{"compound": "HfO2", "space_group": "#29", "system": "Ta(Hf)–Zr(Hf)", "method": "DFT (r2SCAN)", "binding energy (positive if they attract) (Ta_Hf(+1) + Zr_Hf(0) → Ta_Hf–Zr_Hf(+1)) [eV]": 0.02, "binding energy (positive if they attract) (Ta_Hf(0) + Zr_Hf(0) → Ta_Hf–Zr_Hf(0)) [eV]": 0.02, "binding energy (positive if they attract) (Ta_Hf(-1) + Zr_Hf(0) → Ta_Hf–Zr_Hf(-1)) [eV]": 0.04}
{"compound": "alpha-quartz SiO2", "system": "Al(Si)–B(Si)", "method": "hybrid DFT (HSE06)", "binding energy (positive if they attract) (Fermi level at mid-gap) [eV]": -1.12, "binding energy (positive if they attract) (Fermi level at the conduction band's bottom) [eV]": -1.12}